## cinnabar-type HgSe (P3221), (10-12) surface
r2SCAN+rVV10 results
surface energy: 0.36 J/m²